Simulation summary

Within r2SCAN+U, AgNiIrF6 (space group P-31c) is found to have an average QTAIM atomic volume of Ag of 20.3 Å^3, an average QTAIM atomic volume of Ni of 9.0 Å^3, an average QTAIM atomic volume of Ir of 14.5 Å^3 and an average QTAIM atomic volume of F of 13.8 Å^3.